Computed values

Formula  System  Method  Remark  Result
bare TiN(100)  surface Ti atom (bonded to 5 N, and to I of the adsorbate; 0.1 Å below the adsorbate-free surface's top heavy atom; one of 3 alike) beside reacted SiI4 (split into I3Si (on Ti) and I (on Ti)), coverage 0.86 per nm²  PBEsol ΔSCF on r2SCAN+rVV10 geometries  its lab check passed, but had no case like this; other products may be lower  Ti 2p3/2 binding energy shift relative to the substrate peak 0.16 eV
hydroxylated anatase TiO2(001) at a terminal OH coverage of 4.7 nm⁻²  surface Ti atom (bonded to 5 O, and to N of the adsorbate; 1.5 Å below the adsorbate-free surface's top heavy atom) beside intact adsorbed imidazole, adsorbed at a surface density of 0.78 × 10¹⁴ per cm²  HSE06 ΔSCF on r2SCAN+rVV10 geometries  the real surface's full reconstruction is left out; less sure for a transition metal in a compound  Ti 2p3/2 binding energy shift relative to the substrate peak -0.07 eV
Co(0001) (clean surface)  Ti atom (in Cl2Ti; bonded to 2 Cl, and to 4 Co of the surface) of the adsorbed product of the step TiCl3* → TiCl2* + Cl* (earlier: TiCl4 dissociates at its bond to Cl), adsorbed at a surface density of 1.19 × 10¹⁴ per cm²  r2SCAN ΔSCF on r2SCAN+rVV10 geometries  not checked against measurements; the product may have lower forms; about the mean of a spin-split line; less sure for a transition metal in a compound  Ti 2p3/2 BE shift from Ti with 4 bonded Cl neighbors in TiCl4 vapor (WF of the adsorbate-free surface added) -5.95 eV; initial-state Ti 2p3/2 binding energy shift (vs. Ti bound to 4 Cl in gaseous TiCl4, work function of the adsorbate-free surface added) -2.03 eV; final-state (FS) term of the Ti 2p3/2 CLS (ref. Ti bound to 4 Cl in TiCl4 gas, adsorbate-free surface WF added) -3.92 eV